DFT results

Compound  Space group  System  Functional  Remark  Result
Si(111), with one H on each top Si atom  -  etch step (*Si)SiF3 + H(g) → *Si• + SiHF3(g) (H• breaking the last Si-Si back bond), 1.15 nm² cell  rev-vdW-DF2//r2SCAN+rVV10  r2SCAN+rVV10 missed its lab check on barriers; no saddle was found; semilocal DFT tends to lower or remove radicals' barriers  overall barrier including desorption (largest rise from any state to a later one) 0.20 eV
an isolated pair of neutral Ti and La atoms  -  lowest electronic state found, spin-unrestricted  scalar-relativistic r2SCAN  -  number of excess majority-spin electrons at a distance of 0.3 Å 1; number of excess majority-spin electrons at a distance of 0.35 Å 1; number of excess majority-spin electrons at a distance of 0.4 Å 1; number of excess majority-spin electrons at a distance of 0.5 Å 1; number of excess majority-spin electrons at a distance of 0.6 Å 1; number of excess majority-spin electrons at a distance of 0.7 Å 1
interstitial H in amorphous In-Ga-Zn oxide (In:Ga:Zn = 2:1:3)  -  Fermi level at the conduction band minimum, against ½H2  HSE06  a learned potential made the glass; not checked against measurements  σ of the defect formation energy E^f over all sampled sites for q = +1 0.22 eV; std. dev. of ΔEf among defect sites (charge state -1, only hydride sites kept at -1) 0.31 eV
gas-phase reaction Ge(NMe2)2(OiPr)2 → Ge(NMe2)2(OiPr) + OiPr  -  -  a collision-limit estimate on CCSD(T)//PBE0-D3(BJ)  not checked against measurements  log10 of the upper-bound first-order rate constant (s⁻¹) in the high-pressure limit at 200 °C -23.7; log10 of the upper-bound first-order rate constant (s⁻¹) in the high-pressure limit at 300 °C -15.8; log10 of the upper-bound first-order rate constant (s⁻¹) in the high-pressure limit at 400 °C -10.3
substrate-free HfO₂ film with a thickness of 3 cation layers, cut parallel to the (001) plane of the polar Pca21 crystal  -  polar c axis, bare surfaces  r2SCAN on r2SCAN+rVV10 geometries  not checked against measurements; it may have no barrier to the lower form; only metastable  vacuum level of the positively polarized surface relative to the negatively polarized surface -2.64 eV
reaction HfCl₃(NC₄H₈)(g) + e⁻ → HfCl₂(NC₄H₈)⁺(g) + Cl(g) + 2e⁻  -  ligand: pyrrolidino  ωB97M-V//ωB97X-D3(BJ)  not checked against measurements  thermochemical threshold at 0 K 12.02 eV
the gas-phase reaction Si(CH3)3(OC(CF3)(CHC(CF3)(O))) → Si(CH3)3(OH) + CF3CCC(CF3)O  -  -  optB88-vdW//PBE0-D3(BJ)  the same calculation in ωB97M-V missed its lab check on main-group barriers  activation enthalpy at 298 K (one step) 290.6 kJ/mol
gaseous CHCl3  -  name: trichloromethane  ωB97X-D3(BJ)  -  ZPVE 0.556 eV; lowest normal-mode frequency (harmonic) 267 cm⁻¹; max. harmonic vib. freq. 3202 cm⁻¹
clean tungsten (110) surface  -  reaction SiH3(NSi2H6) → SiH3* + NSi2H6*, in-plane cell area 1.13 nm²  r2SCAN+rVV10  not checked against measurements; other bonds change too  reaction energy before product desorption, relative to the separated reactants -6.46 eV
beta-Si₃N₄  -  Nᵢ defect, defect charge +1, C1 point symmetry  PBEsol at r2SCAN's lattice  the structure may be metastable in r2SCAN  length of the defect's N-N bond 1.268 angstrom
a-GaZnO (Ga:Zn = 5:1)  -  O atom (bonded to 2 Ga and 1 Zn; 2.77 Å from the defect) at an O vacancy (charge 0; the missing O was bonded to 2 Ga and 2 Zn; nearest metals Zn at 1.6 Å, Ga at 1.6 Å, Zn at 2.2 Å, Ga at 2.3 Å and Ga at 3.2 Å)  LAK on r2SCAN geometries  such values missed their lab check; a learned potential made the glass  nuclear quadrupole coupling constant C_Q of ¹⁷O 5.42 MHz
isolated neutral O–K diatomic system  -  zero of energy at infinitely separated atoms, lowest electronic state obtained  scalar-relativistic PBE0  not checked against measurements  interatomic potential at 0.8 Å 74.09 eV; interatomic potential at 0.9 Å 42.28 eV; interatomic potential at 1 Å 24.64 eV; interatomic potential at 1.1 Å 14.71 eV; interatomic potential at 1.2 Å 8.951 eV; interatomic potential at 1.3 Å 5.360 eV
the reaction SiF* → F* + Si* on Ni-terminated δ-Ni2Si(100) (axes b < a < c)  -  -  harmonic transition-state theory on rev-vdW-DF2  this method missed its lab check on barriers  base-10 logarithm of the forward reaction rate constant in s⁻¹ at 200 °C 1.9; base-10 logarithm of the forward reaction rate constant in s⁻¹ at 300 °C 3.8; base-10 logarithm of the forward reaction rate constant in s⁻¹ at 400 °C 5.1
isolated neutral K–Ni diatomic system  -  head-on impact, CM-frame energies, lowest electronic state obtained  scalar-relativistic Hartree-Fock  not checked against measurements  minimum approach distance at an energy of 3 eV 2.162 angstrom; minimum approach distance at an energy of 10 eV 1.556 angstrom; minimum approach distance at an energy of 30 eV 1.211 angstrom; minimum approach distance at an energy of 100 eV 0.917 angstrom; minimum approach distance at an energy of 300 eV 0.699 angstrom; minimum approach distance at an energy of 1000 eV 0.503 angstrom
Rh3 cluster on Pt(111)  -  most stable 3D or vertical isomer  r2SCAN+rVV10  includes a change of the slab's own moment; the heaped form may be barely stable, or a saddle; its magnetic state differs between methods  shortest Rh-Rh bond length in the cluster 2.41 angstrom; shortest adsorbate–Pt(surface) distance 2.49 angstrom; net Bader charge of the cluster 0.49 e; total Hirshfeld spin moment of the cluster 4.9 Bohr magnetons; adhesion energy relative to the free cluster frozen in its supported geometry (positive = bound) 6.45 eV
NiSi  Pnma  stoichiometric crystal  r2SCAN + transition-state theory with r2SCAN vibrations  this method missed its lab check on diffusion in compounds; a lower path may exist  local Arrhenius slope at 300 °C, as an activation energy, of the net-transport (not tracer) diffusivity of Ni in the a direction 3.39 eV; lg D of Ni parallel to a at 100 °C, mass-transport diffusivity rather than tracer diffusivity, D in cm² s⁻¹ -46.2; lg D of Ni parallel to a at 300 °C, mass-transport diffusivity rather than tracer diffusivity, D in cm² s⁻¹ -30.2; lg D of Ni parallel to a at 400 °C, mass-transport diffusivity rather than tracer diffusivity, D in cm² s⁻¹ -25.8; pre-exponential factor of the net-transport (not tracer) diffusion coefficient of Ni along a 0.4 cm²/s; ΔV* for Ni diffusion ∥ a (net transport, not tracer) 0.80 atomic volumes